Calculated properties

- monoclinic intermetallic Sc4ZrRh (C2/m, #12): r2SCAN meta-GGA plasma frequency 2.81 eV, rms Fermi velocity 2.80 ×10⁵ m/s, resistivity times mean free path 18.6 ×10⁻¹⁶ Ω m², lowest plasma frequency 2.22 eV, highest plasma frequency 3.51 eV, resistivity times mean free path along best axis 12.5 ×10⁻¹⁶ Ω m²
- La2Ni4PdGa3 (P-4m2): r2SCAN meta-GGA plasma frequency 3.91 eV, rms Fermi velocity 3.90 ×10⁵ m/s, resistivity times mean free path 13.4 ×10⁻¹⁶ Ω m², lowest plasma frequency 3.09 eV, highest plasma frequency 4.26 eV, resistivity times mean free path along best axis 11.2 ×10⁻¹⁶ Ω m²
- orthorhombic intermetallic MgCo6Zn6 (Immm, #71): r2SCAN meta-GGA plasma frequency 5.07 eV, rms Fermi velocity 5.80 ×10⁵ m/s, resistivity times mean free path 14.4 ×10⁻¹⁶ Ω m², lowest plasma frequency 4.39 eV, highest plasma frequency 6.05 eV, resistivity times mean free path along best axis 13.5 ×10⁻¹⁶ Ω m²
- monoclinic PdSbTe4 (P2/m, #10): r2SCAN+rVV10 plasma frequency 5.07 eV, rms Fermi velocity 7.70 ×10⁵ m/s, resistivity times mean free path 15.4 ×10⁻¹⁶ Ω m², lowest plasma frequency 4.67 eV, highest plasma frequency 5.67 eV, resistivity times mean free path along best axis 12.4 ×10⁻¹⁶ Ω m²
- hexagonal intermetallic Hf6NiBi2 (P-62m, #189): r2SCAN meta-GGA plasma frequency 3.28 eV, rms Fermi velocity 3.95 ×10⁵ m/s, resistivity times mean free path 18.4 ×10⁻¹⁶ Ω m², lowest plasma frequency 1.50 eV, highest plasma frequency 5.27 eV, resistivity times mean free path along best axis 7.26 ×10⁻¹⁶ Ω m²
- Hg2UF6 (P-31m): r2SCAN+rVV10 plasma frequency 2.86 eV, rms Fermi velocity 4.00 ×10⁵ m/s, resistivity times mean free path 50.1 ×10⁻¹⁶ Ω m², lowest plasma frequency 0.19 eV, highest plasma frequency 3.50 eV, resistivity times mean free path along best axis 33.5 ×10⁻¹⁶ Ω m²
- orthorhombic intermetallic La2Zn3Sn6 (Cmcm, #63): r2SCAN meta-GGA plasma frequency 3.28 eV, rms Fermi velocity 6.45 ×10⁵ m/s, resistivity times mean free path 32.3 ×10⁻¹⁶ Ω m², lowest plasma frequency 1.54 eV, highest plasma frequency 3.94 eV, resistivity times mean free path along best axis 23.1 ×10⁻¹⁶ Ω m²
- rhombohedral intermetallic HfZr3Co8 (R3m, #160): r2SCAN meta-GGA plasma frequency 2.99 eV, rms Fermi velocity 2.94 ×10⁵ m/s, resistivity times mean free path 17.6 ×10⁻¹⁶ Ω m², lowest plasma frequency 2.93 eV, highest plasma frequency 3.02 eV, resistivity times mean free path along best axis 17.3 ×10⁻¹⁶ Ω m²
- orthorhombic TaP3 (tantalum phosphide) (Imm2, #44): r2SCAN meta-GGA plasma frequency 1.66 eV, rms Fermi velocity 4.41 ×10⁵ m/s, resistivity times mean free path 85.8 ×10⁻¹⁶ Ω m², lowest plasma frequency 1.06 eV, highest plasma frequency 2.24 eV, resistivity times mean free path along best axis 51.4 ×10⁻¹⁶ Ω m²
- tetragonal CaNi4SbAs2 (P4/mmm, #123): r2SCAN meta-GGA plasma frequency 4.37 eV, rms Fermi velocity 4.37 ×10⁵ m/s, resistivity times mean free path 11.9 ×10⁻¹⁶ Ω m², lowest plasma frequency 3.45 eV, highest plasma frequency 4.76 eV, resistivity times mean free path along best axis 10.2 ×10⁻¹⁶ Ω m²
- Cr5O9 (P-1): r2SCAN+U plasma frequency 0.98 eV, rms Fermi velocity 1.17 ×10⁵ m/s, resistivity times mean free path 64.0 ×10⁻¹⁶ Ω m², lowest plasma frequency 0.71 eV, highest plasma frequency 1.21 eV, resistivity times mean free path along best axis 43.5 ×10⁻¹⁶ Ω m²
- tetragonal intermetallic Mg3HfZn4 (I4/mmm, #139): r2SCAN meta-GGA plasma frequency 4.62 eV, rms Fermi velocity 6.50 ×10⁵ m/s, resistivity times mean free path 16.5 ×10⁻¹⁶ Ω m², lowest plasma frequency 4.57 eV, highest plasma frequency 4.72 eV, resistivity times mean free path along best axis 16.0 ×10⁻¹⁶ Ω m²
- La5Al2Se2 (Cmce): r2SCAN+rVV10 plasma frequency 1.91 eV, rms Fermi velocity 2.10 ×10⁵ m/s, resistivity times mean free path 30.5 ×10⁻¹⁶ Ω m², lowest plasma frequency 1.84 eV, highest plasma frequency 1.95 eV, resistivity times mean free path along best axis 30.1 ×10⁻¹⁶ Ω m²
- rhombohedral Fe3GaN (iron gallium nitride) (R-3m, #166): r2SCAN meta-GGA plasma frequency 1.44 eV, rms Fermi velocity 2.38 ×10⁵ m/s, resistivity times mean free path 60.9 ×10⁻¹⁶ Ω m², lowest plasma frequency 0.77 eV, highest plasma frequency 1.67 eV, resistivity times mean free path along best axis 46.1 ×10⁻¹⁶ Ω m²
- monoclinic intermetallic SrPt3Ga6 (P21/m, #11): r2SCAN meta-GGA plasma frequency 3.97 eV, rms Fermi velocity 5.38 ×10⁵ m/s, resistivity times mean free path 17.9 ×10⁻¹⁶ Ω m², lowest plasma frequency 2.77 eV, highest plasma frequency 5.26 eV, resistivity times mean free path along best axis 10.5 ×10⁻¹⁶ Ω m²
- tetragonal intermetallic LaNi4Al8 (I4/mmm, #139): r2SCAN meta-GGA plasma frequency 3.87 eV, rms Fermi velocity 4.72 ×10⁵ m/s, resistivity times mean free path 17.6 ×10⁻¹⁶ Ω m², lowest plasma frequency 3.62 eV, highest plasma frequency 3.99 eV, resistivity times mean free path along best axis 16.9 ×10⁻¹⁶ Ω m²